a free-standing (101) film of 6 cation layers cut from tetragonal (P42/nmc) ZrO2, indexed on a 3.6 × 3.6 × 5.2 Å cell, bare, doped with 1 Zn for Zr and 1 O vacancy per 45 Å² cell, dopants in the middle layers by r²SCAN on r²SCAN+rVV10 geometries (remark: not checked against measurements; the doped film is only metastable; includes a rearrangement of a face) => ΔE_sol for host + wurtzite ZnO → doped host + monoclinic ZrO2 1.645 eV per Zn, doping-induced change in vacuum-level offset (absolute value) 0.29 eV
free-standing (100) slab of polar orthorhombic (Pca21) Hf0.5Zr0.5O2 with 6 cation layers, polar axis c, Hf and Zr in alternating planes, 1×2 cell, bare, doped with 1 Zn for Hf and 1 O vacancy per 51 Å² cell, dopants in the outermost cation layer at the face with the lower vacuum level before doping by LDA on r²SCAN+rVV10 geometries (remark: not checked against measurements) => ΔE_sol for host + wurtzite ZnO → doped host + monoclinic HfO2 -0.264 eV per Zn, doping-induced change in the vacuum-level step (face with the higher undoped vacuum level minus face with the lower) 0.00 eV